{"compound": "Ge dangling bond (backed by two O and one Ge) with added OH near the interface of GeO2 on Ge(001) (model 2)", "system": "d_int = 1.2 Å (in a-GeO2, from interface #1)", "method": "HISS", "remark": "one site in one model; the site was built around H, so may be tight; a lower structure may be missing; not checked against measurements", "Eb (positive if bound) relative to an isolated OH radical at fixed charge 0 [eV]": 4.34, "OH dissociation energy to the free OH radical, Fermi level at the valence-band edge of germanium [eV]": 3.59, "OH-radical binding energy, positive if bound, Fermi level at the gap center of Ge [eV]": 4.06, "passivation energy relative to a free OH radical (positive for binding), EF at the conduction-band edge of Ge [eV]": 4.07}
{"compound": "In dangling bond (backed by two As and one O) with added OH near the interface of Al2O3 on In-terminated InAs(001)", "system": "in InAs, 0.5 Å from the lower cation-terminated InAs(001)/Al2O3 interface (no. 2)", "method": "r2SCAN meta-GGA", "remark": "one site in one model; the site was built around H, so may be tight; a lower structure may be missing; the passivant also bonds to other atoms; not checked against measurements", "Eb (positive if bound) relative to an isolated OH radical at fixed charge 0 [eV]": 4.05}